{"formula": "PbMg2O4", "sg": "Imma", "xc": "DFT (r2SCAN)", "magnetization M [Bohr magnetons per atom]": 0.00}
{"formula": "SrCa3Ti3VN8", "sg": "Pmm2", "xc": "DFT (r2SCAN)", "magnetization M [Bohr magnetons per atom]": 0.00}
{"formula": "YMnNi2As2", "sg": "P-3m1", "xc": "DFT (r2SCAN)", "magnetization M [Bohr magnetons per atom]": 0.00}
{"formula": "rock-salt GeSe", "sg": "Fm-3m", "xc": "DFT (PBEsol)", "magnetization M [Bohr magnetons per atom]": 0.00}
{"formula": "FeScSe3", "sg": "C2/m", "xc": "r²SCAN+rVV10", "remark": "the magnetic order is undecided", "magnetization M [Bohr magnetons per atom]": 0.01}
{"formula": "Cu2Ti2O5", "sg": "C2", "xc": "DFT (r2SCAN)", "magnetization M [Bohr magnetons per atom]": 0.00}
{"formula": "CuInZrTe4", "sg": "P4122", "xc": "r²SCAN+rVV10", "magnetization M [Bohr magnetons per atom]": 0.00}
{"formula": "LiMg6CrV6O14", "sg": "R-3", "xc": "r²SCAN+U", "magnetization M [Bohr magnetons per atom]": 0.00}
{"formula": "FeCrTe5", "sg": "P21/c", "xc": "r²SCAN+rVV10", "magnetization M [Bohr magnetons per atom]": 0.00}
{"formula": "Tb6Al3Sb", "sg": "Pmc2_1", "xc": "DFT (r2SCAN)", "remark": "4f moments left out", "magnetization M [Bohr magnetons per atom]": 0.00}
{"formula": "MnMo2O4", "sg": "Ima2", "xc": "hybrid DFT (HSE06)", "magnetization M [Bohr magnetons per atom]": 0.00}
{"formula": "Cu2ZnAs2", "sg": "P4_2/nmc", "xc": "r²SCAN+rVV10", "magnetization M [Bohr magnetons per atom]": 0.00}